We ran HSE06 on r2SCAN geometries on InN (space group P63mc) doped with 2.0×10²¹ cm⁻³ S (6.25% of the N sublattice) (periodic charge-neutral doping, pristine r2SCAN lattice constants, SOC not included) (remark: this method missed its lab check) and found that its calculated change in the band gap on doping (between the host-like band edges) is -0.086 eV. We ran r2SCAN on r2SCAN+rVV10 geometries on 2H-MoSe2:O (P63/mmc, [O] = 6.7×10²⁰ cm⁻³, 2.08% of Se sites) (ordered uncharged dopants in a bulk layered crystal, r2SCAN+rVV10-optimized lattice of the undoped material, spin-orbit effects ignored) (remark: the same calculation in HSE06 missed its lab check) and found that its calculated change in the band gap on doping (between the host-like band edges) is -0.011 eV. When diamond (space group Fd-3m) doped with 0.781 at.% substitutional germanium on carbon sites (1.4×10²¹ atoms/cm³) (periodic charge-neutral doping, pristine r2SCAN lattice constants, SOC not included) is calculated with TASK on r2SCAN geometries (remark: the same calculation in HSE06 missed its lab check), the calculated change in the band gap on doping (between the host-like band edges) is -0.124 eV. We ran r2SCAN on In2O3:Zr (Ia-3, [Zr] = 4.8×10²⁰ cm⁻³, 1.56% of In sites) (neutral dopant in a periodic supercell, site coordinated by 6 O, undoped r2SCAN lattice parameters, site symmetry 2, without SOC) (remark: the same calculation in HSE06 missed its lab check; another form is close in energy, and other methods may prefer it) and found that its calculated change in the band gap on doping (between the host-like band edges) is 0.046 eV. When rutile GeO2 (P42/mnm) with F on 3.12% of the O sites (2.2×10²¹ cm⁻³) (periodic array of neutral dopants, at the undoped r2SCAN lattice, no spin-orbit coupling) is calculated with LAK on r2SCAN geometries (remark: the same calculation in HSE06 missed its lab check), the calculated change in the band gap on doping (between the host-like band edges) is -0.094 eV. We ran TASK on r2SCAN geometries on Si (Fd-3m) substitutionally doped with 1.5×10²¹ cm⁻³ Be (3.12 at.%) (periodic charge-neutral doping, pristine r2SCAN lattice constants, SOC not included) (remark: the same calculation in HSE06 missed its lab check) and found that its calculated change in the band gap on doping (between the host-like band edges) is -0.166 eV. We ran r2SCAN on r2SCAN+rVV10 geometries on 2H-WS2:Cl (P63/mmc, [Cl] = 7.7×10²⁰ cm⁻³, 2.08% of S sites) (layered bulk, q = 0 dopants in a periodic supercell, cell fixed at the host r2SCAN+rVV10 lattice, dopant site 3m, spin-orbit coupling not included) (remark: the same calculation in HSE06 missed its lab check; another form is close in energy, and other methods may prefer it) and found that its calculated change in the band gap on doping (between the host-like band edges) is -0.052 eV. When Ge (Fd-3m) substitutionally doped with 1.4×10²¹ cm⁻³ Ti (3.12 at.%) (periodic dopants in charge state q = 0, undoped lattice parameters from r2SCAN, w/o SOC, CB edge taken as E_c(L)) is calculated with r2SCAN (remark: the same calculation in HSE06 missed its lab check; other states lie between the host-like edges; the band edge that is followed isn't the host's outermost in this method), the calculated change in the band gap on doping (between the host-like band edges) is 0.412 eV. When heavily oxygen-doped SiGe (F-43m, 1.5×10²¹ dopant atoms/cm³ on 6.25% of the silicon sites) (ordered alloy, periodic array of neutral dopants, at the undoped r2SCAN lattice, site symmetry mm2, no spin-orbit coupling) is calculated with LAK on r2SCAN geometries (remark: not checked against measurements; the host is distorted throughout the cell; another form is close in energy, and other methods may prefer it; other states lie between the host-like edges), the calculated change in the band gap on doping (between the host-like band edges) is 0.477 eV. When Si-doped GaAlAs2 (P-4m2, 1.4×10²¹ cm⁻³, 12.5% of Al sites substituted) (ordered alloy supercell, periodic charge-neutral doping, pristine r2SCAN lattice constants, SOC not included) is calculated with r2SCAN (remark: the same calculation in HSE06 missed its lab check), the calculated change in the band gap on doping (between the host-like band edges) is -0.015 eV. We ran HSE06 on r2SCAN geometries on heavily carbon-doped AlP (F-43m, 1.5×10²¹ dopant atoms/cm³ on 6.25% of the phosphorus sites) (periodic charge-neutral doping, pristine r2SCAN lattice constants, SOC not included) (remark: this method missed its lab check) and found that its calculated change in the band gap on doping (between the host-like band edges) is -0.058 eV. We ran r2SCAN on GaSb (F-43m) at a substitutional Te doping level of 2.7×10²⁰ cm⁻³ (Sb-site dopant fraction x = 1.56%) (without spin-orbit coupling, r2SCAN+rVV10 cell size and shape kept as before doping, periodically spaced neutral dopants) (remark: the same calculation in HSE06 missed its lab check) and found that its calculated change in the band gap on doping (between the host-like band edges) is -0.027 eV. When Se-doped β-Ga2O3 (C2/m, 4.17% of Ga sites substituted, 1.6×10²¹ cm⁻³) (neutral dopant in a periodic supercell, site coordinated by 4 O, undoped r2SCAN lattice parameters, C_s site symmetry, without SOC) is calculated with HSE06 on r2SCAN geometries (remark: not checked against measurements; another form is close in energy, and other methods may prefer it; other states lie between the host-like edges), the calculated change in the band gap on doping (between the host-like band edges) is 0.259 eV and the calculated gap between the doped cell's filled and empty bands (at the sampled k-points) is 2.195 eV. When anatase TiO2 (I41/amd) with Ta on 1.56% of the Ti sites (4.6×10²⁰ cm⁻³) (periodic array of neutral dopants, at the undoped r2SCAN lattice, no spin-orbit coupling) is calculated with LAK on r2SCAN geometries (remark: the same calculation in HSE06 missed its lab check), the calculated change in the band gap on doping (between the host-like band edges) is 0.035 eV. We ran TASK on r2SCAN geometries on wurtzite CdS (P63mc) with Ga on 1.39% of the Cd sites (2.8×10²⁰ cm⁻³) (periodic array of neutral dopants, at the undoped r2SCAN+rVV10 lattice, no spin-orbit coupling) (remark: the same calculation in HSE06 missed its lab check) and found that its calculated change in the band gap on doping (between the host-like band edges) is -0.061 eV. When Br-doped wurtzite CdSe (P6₃mc) with 6.25% of the Se sites replaced by Br (1.1×10²¹ cm⁻³) (without spin-orbit coupling, r2SCAN+rVV10 cell size and shape kept as before doping, periodically spaced neutral dopants) is calculated with TASK on r2SCAN geometries (remark: the same calculation in HSE06 missed its lab check), the calculated change in the band gap on doping (between the host-like band edges) is -0.106 eV. When InP (F-43m) with Sb on 3.12% of the P sites (6.1×10²⁰ cm⁻³) (periodic array of neutral dopants, at the undoped r2SCAN+rVV10 lattice, no spin-orbit coupling) is calculated with HSE06 on r2SCAN geometries (remark: this method missed its lab check), the calculated change in the band gap on doping (between the host-like band edges) is -0.038 eV.